Simulation summary

amorphous InGaZnO4 of low density (5.24 g/cm³), Ga atom (neighbours O at 1.80, 1.86 and 1.88 Å; H at 1.64 Å; nearest metal Zn at 2.98 Å; 1.64 Å from the defect) at an O vacancy holding two H (charge 0; as two H on metals; the missing O was bonded to 2 Ga and 1 Zn; nearest metals Ga at 1.7 Å, Ga at 1.9 Å, Zn at 3.4 Å, In at 3.9 Å and Ga at 4.1 Å)
functional: LAK on r²SCAN geometries
remark: such values missed their lab check; a learned potential made the glass
nuclear quadrupole coupling constant C_Q of ⁷¹Ga: 13.5 MHz
electric-field-gradient (EFG) asymmetry η: 0.87